First-principles data

Task: estimate the r2SCAN meta-GGA result for tetragonal TaPdAl in I4mm.
Answer: electrons per atom (filled shells, Ta 5d) 4.1, band centre from the Fermi level (filled shells, Ta 5d) -2.36 eV, electrons per atom (filled shells, Pd 4d) 9.3, band centre from the Fermi level (filled shells, Pd 4d) -4.08 eV, electrons per atom (filled shells, Al 3p) 2.2 and band centre from the Fermi level (filled shells, Al 3p) -4.03 eV

Task: estimate the r2SCAN meta-GGA result for tetragonal Ca5AgIn4 in P4/mmm.
Answer: electrons per atom (filled shells, Ag 4d) 9.9, band centre from the Fermi level (filled shells, Ag 4d) -4.86 eV, electrons per atom (filled shells, In 5s) 1.6, band centre from the Fermi level (filled shells, In 5s) -5.28 eV, electrons per atom (filled shells, In 5p) 2.8 and band centre from the Fermi level (filled shells, In 5p) -1.57 eV

Q: What does r2SCAN meta-GGA give for cubic Sr12Au6In in Im-3?
A: The electrons per atom (filled shells, Au 5d) is 9.9, the band centre from the Fermi level (filled shells, Au 5d) is -4.76 eV, the electrons per atom (filled shells, In 5s) is 1.7, the band centre from the Fermi level (filled shells, In 5s) is -4.80 eV, the electrons per atom (filled shells, In 5p) is 3.6 and the band centre from the Fermi level (filled shells, In 5p) is -0.80 eV.

Q: What does r2SCAN meta-GGA give for cubic V6FeGa in Pm-3?
A: The electrons per atom (filled shells, Ga 4p) is 2.7 and the band centre from the Fermi level (filled shells, Ga 4p) is -3.15 eV.